Simulation summary

We ran DD-PBE0 on HSE06 geometries on Ir on Zr's site in monoclinic ZrO2 (P21/c) (charge 0, spin 1/2, about C1 symmetry, nucleus: O with 1 Ir at 1.94 Å and 2 Zr at 2.07 to 2.19 Å, 1.94 Å from the atom with the most spin) and found that its ¹⁷O A_iso is -8.66 MHz, its ¹⁷O anisotropic hfi parameter (A∥ − a)/2 is -15.5 MHz, its ¹⁷O quadrupole coupling constant is -5.27 MHz and its ∫(ρ↑ − ρ↓) dV over the atom's Voronoi cell is 0.090 electrons.